According to PBE0-D3(BJ)/SMD//B3LYP-D4, Ge-O bond breaking by HF(aq) in GeO2 modeled as a Ge(OH)3-OGeH3 cluster (with 3 extra explicit water molecules and 1 M etchant, via an associative route) (remark: this method missed its lab check; the change with temperature is unreliable) has a log10 k (Eyring, per bond, k in s⁻¹, 80 °C, 1 M etchant) of 4.5.

According to LC-ωPBE-D3(BJ)/SMD//B3LYP-D4, HF2⁻ attack with Si–N bond breaking at the SiF2-NH site of a SiF2NH(SiH2NH)2 ring cluster representing silicon nitride in aqueous medium (with 3 extra explicit water molecules and 1 M etchant, via an associative route) (remark: this method missed its lab check; the change with temperature is unreliable; ωB97M-V's Si-N barriers are far below those from measured etch rates) has a log10 k (Eyring, per bond, k in s⁻¹, 80 °C, 1 M etchant) of 1.3.

According to ωB97M-V/C-PCM//B3LYP-D4, the aqueous cleavage of the Sn-O bond of Sn(OH)3-OZn(OH)(H2O)2 (a cluster model of an oxide of In, Ga, Zn or Sn, such as IGZO or ITO) by H2O2 (keeping its O-O bond) (explicit solvation by 3 further H2O, 1 mol dm⁻³ etchant, mechanism in which the metal first coordinates the new ligand) (remark: this method missed its lab check; the change with temperature is unreliable; another path, with a much lower barrier, may be taken instead; the metal has fewer neighbors than in many solids, so may react far more easily than its film; the metal may hold too few waters; ωB97M-V's barriers on metals are below measured ones; forms with a further bridge, which can be much lower, were left out) has a log10 k (Eyring, per bond, k in s⁻¹, 80 °C, 1 M etchant) of 2.4.

According to PBE0-D3(BJ)/SMD//B3LYP-D4, Ga-P bond breaking by OH⁻(aq) in GaP modeled as a Ga(OH)2(H2O)-PH2 cluster (hydrolysis reaction, 6 additional explicit waters, etchant concentration 1 mol/L) (remark: this method missed its lab check; the change with temperature is unreliable; the metal has fewer neighbors than in many solids, so may react far more easily than its film; the metal may hold too few waters; ωB97M-V's barriers on metals are below measured ones) has a log10 k (Eyring, per bond, k in s⁻¹, 80 °C, 1 M etchant) of 0.5.